DFT results

[AK13] GaSF [P3m1] (remark: doubtful): hole effective mass m_h* harmonically averaged over directions = 2.543 m₀
[PBEsol] NiSiP2 [P-4m2], C222 order: average volume per atom = 16.5 Å³ per atom
[r2SCAN] MnAu2In [Pmmm]: average volume per atom = 18.2 Å³ per atom
[HSE12s] lanthanum oxyorthosilicate [C2/c], +3% biaxial strain in the (001) plane: calculated energy band gap = 5.76 eV [experiment: La2SiO5 (P21/c): optical gap = 4.94 eV (undoped, indirect-allowed Tauc plot, diffuse reflectance)]